{"compound": "AuC2N3", "space_group": "Cmcm", "method": "r2SCAN+D3(BJ)", "formation energy [eV/atom]": 0.39}
{"compound": "In4NP2As", "space_group": "P3m1", "method": "GGA-PBEsol", "formation energy [eV/atom]": -0.01}
{"compound": "Al2AsSb", "space_group": "Pmm2", "method": "TASK", "calculated band gap [eV]": 1.50}
{"compound": "monoclinic Cu2SiS3", "space_group": "Cc", "system": "under uniaxial strain of +3.6% in the [001] direction, other dimensions fixed", "method": "r2SCAN meta-GGA", "remark": "doubtful", "static dielectric constant": 10.5}
{"compound": "2H-WTe2", "space_group": "P63/mmc", "system": "+2.4% biaxial strain in the (0001) plane", "method": "rVV10", "lowest optical phonon at the zone centre (negative if imaginary) [cm⁻¹]": 20.48}
{"compound": "Ga3AlAs3N", "space_group": "Pmm2", "system": "using the Ga3AlP3N cell parameters", "method": "GGA-PBEsol", "lowest optical phonon at the zone centre (negative if imaginary) [cm⁻¹]": 52.98}
{"compound": "CsBeAs", "space_group": "C2/m", "method": "PET-MAD-S 1.6 (machine-learned potential)", "volume [Å³/atom]": 29.4}
{"compound": "InGaP2", "space_group": "Cmmm", "system": "pressurized to 6 GPa", "method": "GGA-PBEsol", "remark": "doubtful", "mean electronic relative permittivity": 9.812, "long-wavelength refractive index (mean over directions)": 3.132}
{"compound": "scheelite-type lutetium vanadate", "system": "+4.5% shear deformation between [100] and [001]", "method": "GGA-PBEsol", "energy relative to the unstrained cell [meV/atom]": 4.139, "shear stress [GPa]": 2.618}
{"compound": "MoWSe2Te2", "space_group": "P3m1", "method": "HSE06 hybrid DFT", "remark": "doubtful: it includes the strain energy of another functional's geometry", "formation energy [eV/atom]": -0.43}
{"compound": "Sc3TlC", "space_group": "Pm-3m", "method": "rev-vdW-DF2", "lowest optical phonon at the zone centre (negative if imaginary) [cm⁻¹]": 118.9}
{"compound": "SnPtS2Te2", "space_group": "P3m1", "method": "r2SCAN+rVV10", "remark": "doubtful: it relaxed to a cell whose proportions differ from the given one's by over 8%", "formation energy [eV/atom]": -0.46}